Calculated properties

We ran LDA on V substituting for Ni in Ni (Fm-3m) (1 in 27) (remark: doubtful: it includes the strain energy of another functional's geometry) and found that its energy of substitution is -1.22 eV.

When Fe3CoNi2Ge3 (Amm2) is calculated with r2SCAN, the mean bond length at the Ni site for 4-fold coordination is 2.325 Å.

When the (10-10) surface of CdCo2F6 (P-31m) (13.4 Å film) is calculated with HSE06, the ionization potential is 7.15 eV.

We ran r2SCAN+rVV10 on HfPt4S2Se8 (P-3m1) and found that its theoretical max. energy gap near E_F is 0.280 eV and its theoretical E_gap (HOMO-LUMO) is 0.280 eV.

We ran GAM on a V_S^× center (site 4 of 4) in Hf2ZrTaS8 (P2/m) (24-atom cell) and found that its DOS within ~0.4 eV of E_F is 0.264 states/eV per atom.

When a (001) slab of KInSe (Cmcm) (13.0 Å film) is calculated with HSE06, the theoretical bandgap is 0.82 eV.

We ran HSE06 on an Au_Zn center (next to 4 Ca and 4 Sr) in ordered Sr0.5Ca1.5Zn (P4mm) (1 in 8) and found that its energy of substitution is -1.06 eV.

When Pd7Al3 (C2/m) is calculated with r2SCAN+D3(BJ), the theoretical bandgap is 0.00 eV.

When a (10-10) slab of MgYNi2Si2 (P-3m1) (17.4 Å film) is calculated with PBEsol, the theoretical bandgap is 0.00 eV.

When a two-dimensional (2D) nanosheet of In3Ga3SSe5 (Cm) (1 layer) is calculated with r2SCAN+D3(BJ), the theoretical bandgap is 2.01 eV.

We ran HSE06 on BaSrAl4 (F-43m) and found that its DOS within ~0.4 eV of E_F is 0.433 states/eV per atom.

When a Bi_Ge center in Ba2Ga3Al4Ge (P-4m2) (1 in 4) is calculated with PBEsol, the DOS within ~0.4 eV of E_F is 0.274 states/eV per atom.